First-principles data

Formula	Symmetry	Method	Remark	Formation energy [eV per atom]
Cd3GeO4	Cm	SevenNet-0 (machine-learned potential)	doubtful: it includes the strain energy of another functional's geometry	-1.03